We ran RPBE on tetragonal Ho2InNi(102) surface [P4/mmm] and found that its energy of hydrogen adsorption with the revised Perdew–Burke–Ernzerhof (RPBE) functional is -0.608 eV, its adsorption energy of CO calculated with the RPBE functional is -1.46 eV and its difference in adsorption energy (H minus CO) calculated with the RPBE functional is 0.85 eV.
When monoclinic Co5GaMn4(510) surface [C2/m] is calculated with RPBE, the energy of hydrogen adsorption with the revised Perdew–Burke–Ernzerhof (RPBE) functional is -0.69 eV.
When orthorhombic Cu2Mg5Sr(103) surface [Immm] is calculated with RPBE, the energy of hydrogen adsorption with the revised Perdew–Burke–Ernzerhof (RPBE) functional is -0.258 eV, the adsorption energy of CO calculated with the RPBE functional is -0.60 eV and the difference in adsorption energy (H minus CO) calculated with the RPBE functional is 0.34 eV.
When cubic Bi4Ce3Pd3(211) surface [I-43d] is calculated with RPBE, the energy of hydrogen adsorption with the revised Perdew–Burke–Ernzerhof (RPBE) functional is -0.19 eV.
We ran RPBE on the (100) surface of Zr2Ta3Si4 [P21/c] (slab: large) and found that its energy of hydrogen adsorption with the revised Perdew–Burke–Ernzerhof (RPBE) functional is -0.54 eV.
When the (110) surface of IrO2 [P42/mnm] is calculated with RPBE, the energy of hydrogen adsorption with the revised Perdew–Burke–Ernzerhof (RPBE) functional is -1.094 eV.
We ran RPBE on ThCr2Si2-type As2CeNi2(103) surface and found that its energy of hydrogen adsorption with the revised Perdew–Burke–Ernzerhof (RPBE) functional is 0.443 eV, its adsorption energy of CO calculated with the RPBE functional is -0.96 eV and its difference in adsorption energy (H minus CO) calculated with the RPBE functional is 1.40 eV.
We ran RPBE on tetragonal AsZr3(101) surface [P4_2/n] (slab: large) and found that its energy of hydrogen adsorption with the revised Perdew–Burke–Ernzerhof (RPBE) functional is -1.05 eV.
We ran RPBE on C15 LaRu2(111) surface and found that its energy of hydrogen adsorption with the revised Perdew–Burke–Ernzerhof (RPBE) functional is -0.61 eV, its energy of nitrogen adsorption with the revised Perdew–Burke–Ernzerhof (RPBE) functional is -1.02 eV and its difference in energy of adsorption (H minus N) at the GGA-RPBE level is 0.416 eV.
When orthorhombic GeNd3Te2(010) surface [Fddd] is calculated with RPBE, the energy of hydrogen adsorption with the revised Perdew–Burke–Ernzerhof (RPBE) functional is 0.17 eV.
We ran RPBE on Ta2Nb3Mo2 [R-3m] and found that its energy of hydrogen adsorption with the revised Perdew–Burke–Ernzerhof (RPBE) functional is -0.816 eV.
When CrSi2-type Ge2Nb(11-21) surface is calculated with RPBE, the energy of hydrogen adsorption with the revised Perdew–Burke–Ernzerhof (RPBE) functional is 0.00 eV, the energy of nitrogen adsorption with the revised Perdew–Burke–Ernzerhof (RPBE) functional is -0.38 eV and the difference in energy of adsorption (H minus N) at the GGA-RPBE level is 0.37 eV.
When the (0001) surface of Bi2AsTe [R-3m] is calculated with RPBE, the energy of hydrogen adsorption with the revised Perdew–Burke–Ernzerhof (RPBE) functional is 0.61 eV.
When tetragonal AsCu2(001) surface [P4/nmm] is calculated with RPBE, the energy of hydrogen adsorption with the revised Perdew–Burke–Ernzerhof (RPBE) functional is 0.37 eV, the energy of oxygen adsorption with the revised Perdew–Burke–Ernzerhof (RPBE) functional is 1.24 eV and the difference in energy of adsorption (H minus O) at the GGA-RPBE level is -0.87 eV.
We ran RPBE on hexagonal NSi3Ta5(11-22) surface [P6_3/mcm] and found that its energy of hydrogen adsorption with the revised Perdew–Burke–Ernzerhof (RPBE) functional is -0.53 eV, its adsorption energy of OH calculated with the RPBE functional is -1.36 eV and its difference in adsorption energy (H minus OH) calculated with the RPBE functional is 0.83 eV.
When trigonal Ba4Ir2O9(01-12) surface [P-3m1] is calculated with RPBE, the energy of hydrogen adsorption with the revised Perdew–Burke–Ernzerhof (RPBE) functional is -0.90 eV.
When tetragonal BaGaMg2Si [I4mm] is calculated with RPBE, the energy of hydrogen adsorption with the revised Perdew–Burke–Ernzerhof (RPBE) functional is -0.28 eV.
We ran RPBE on tetragonal GeTi3(110) surface [I-4] and found that its energy of hydrogen adsorption with the revised Perdew–Burke–Ernzerhof (RPBE) functional is -0.95 eV.
When the (110) surface of TaGe [P213] is calculated with RPBE, the energy of hydrogen adsorption with the revised Perdew–Burke–Ernzerhof (RPBE) functional is -0.73 eV.
When hexagonal AlCo5(0001) surface [P-62m] is calculated with RPBE, the energy of hydrogen adsorption with the revised Perdew–Burke–Ernzerhof (RPBE) functional is -0.46 eV.
We ran RPBE on tetragonal AlPt15Sn4(115) surface [P4/mmm] and found that its energy of hydrogen adsorption with the revised Perdew–Burke–Ernzerhof (RPBE) functional is -0.54 eV, its adsorption energy of OH calculated with the RPBE functional is 0.06 eV and its difference in adsorption energy (H minus OH) calculated with the RPBE functional is -0.60 eV.
When the (110) surface of Ni2TiSi [Fm-3m] is calculated with RPBE, the energy of hydrogen adsorption with the revised Perdew–Burke–Ernzerhof (RPBE) functional is -0.69 eV, the adsorption energy of OH calculated with the RPBE functional is -1.39 eV and the difference in adsorption energy (H minus OH) calculated with the RPBE functional is 0.69 eV.
When the (01-13) surface of SbTe2 [P-3m1] is calculated with RPBE, the energy of hydrogen adsorption with the revised Perdew–Burke–Ernzerhof (RPBE) functional is 0.41 eV.
We ran RPBE on the (112) surface of Cu3SbTe4 [I-42m] (remark: relaxed again to a volume 9% larger than its try's) and found that its energy of hydrogen adsorption with the revised Perdew–Burke–Ernzerhof (RPBE) functional is -0.12 eV.